Formula  Symmetry  Case  Theory  Remark  Result
Pt2SSe5Sn  P3m1  neutral sulfur vacancy defect (VS), 36-atom cell, from the pure elements  rev-vdW-DF2  doubtful: it includes the strain energy of another functional's geometry  E_form 2.21 eV
IMgO6Tl  P312  -  DFT (r2SCAN)  -  unit-cell parameter a 5.179 Å; c 4.688 Å; D_calc 6.885 g/cm³; mean nearest-neighbour (NN) spacing 1.943 Å; shortest interatomic distance 1.881 Å